DFT results

| crystal | case | method | remark | shortest bond from adsorbate As to surface Ti [Å] | largest change in As-H bond length on adsorption [Å] |
|---|---|---|---|---|---|
| AsH3 on the clean Ti-terminated TiN(111) surface | molecular adsorbate, areal density 1.08 nm⁻² | r2SCAN+rVV10 | the slab's magnetism is unchecked; the slab's magnetism is probably much exaggerated; at best metastable, as a reacted form is lower in r2SCAN+rVV10 | 2.60 | 0.001 |